DFT results

Crystal; Space group; Case; Functional; Remark; Result
CuFeSeS; I-4m2; -; r2SCAN; -; magnetic moment 0.00 μB/atom
CsBr2F; Pmmm; -; r²SCAN+rVV10; -; volume 35.5 Å³/atom
Mo5P4; I4/m; -; PBE; -; "density 7.06 g/cm³; energy above competing phases 58 meV/atom; cohesive energy 5.61 eV/atom; states at Fermi level 0.40 per eV per atom"
Ta4WGe3; I4/mcm; -; r2SCAN; -; bulk modulus 224 GPa
FeThI5Cl; P1; -; r²SCAN+U; -; "density 4.72 g/cm³; energy above competing phases 30 meV/atom"
VSbO4; I4_1md; start: HSE06; G0W0@HSE06; -; "band gap by G0W0 from HSE06 2.14 eV; least direct gap within one spin by G0W0 from HSE06 2.79 eV; splitting of the conduction edge between the spins by G0W0 from HSE06 0.33 eV; splitting of the valence edge between the spins by G0W0 from HSE06 2.12 eV"
CoMn2F6; P2/m; -; r²SCAN+U; the magnetic order is undecided; magnetic moment 1.11 μB/atom
BaCuCrS3; Cmcm; ion: Cu, by: vacancy; the learned potential PET-OMat (on structures that it relaxed and DFT didn't); -; migration barrier for Cu by vacancies, by a learned potential 1.92 eV